With r2SCAN+rVV10, we obtain for the reaction [C4H4N]* + Hf(NMe2)4 → NMe2* + [C4H4N]Hf(NMe2)3* (Hf(NMe2)4 = tetrakis(dimethylamido)hafnium) at a full inhibitor layer of pyrrole (bound by pyrrole → C4H4N* + ½ H2; 4.0 per nm²) on bare Cu(111) (1.48 nm² cell) a Bader charge of the reacting Cu atom at the transition state of 0.24 e and a Bader charge of the reacting Hf atom at the transition state of 2.42 e.